Cl2 Nb1 S2 (Cmce, no. 64) by Slack's formula on r2SCAN+rVV10's elastic constants → lattice thermal conductivity estimated with the Slack equation at 300 K 0.4 W/(m·K)
tin(II) chloride fluoride (Pnma, no. 62) by Slack's formula on r2SCAN+rVV10's elastic constants → lattice thermal conductivity estimated with the Slack equation at 300 K 0.9 W/(m·K)
Na2Sr2PbO5 (P-1) by Slack's formula on r2SCAN's elastic constants → lattice thermal conductivity estimated with the Slack equation at 300 K 4.8 W/(m·K)
potassium cuprate(III) (Cmcm, no. 63) by Slack's formula on r2SCAN's elastic constants → lattice thermal conductivity estimated with the Slack equation at 300 K 1.4 W/(m·K)
Ba1 Bi1 I1 O2 (Cmcm, no. 63) by Slack's formula on r2SCAN's elastic constants → lattice thermal conductivity estimated with the Slack equation at 300 K 1.7 W/(m·K)